Calculated properties

When a Ga atom (bonded to 4 O; 3.15 Å from the defect) at interstitial H (charge +1; as a hydroxyl; nearest metals Zn at 2.4 Å, Ga at 2.4 Å, Zn at 2.4 Å, Ga at 2.6 Å and Zn at 3.0 Å) in amorphous ternary oxide containing gallium and zinc in a mole ratio of 1 to 1 is calculated with r2SCAN (remark: such values missed their lab check; a learned potential made the glass), the ⁷¹Ga NMR quadrupolar coupling parameter C_Q is -10.1 MHz and the asymmetry parameter η of the electric field gradient tensor is 0.47.